Calculated properties

crystal	space group	method	calculated least direct gap [eV]
AsO2	Pnma	HSE06 hybrid DFT	5.76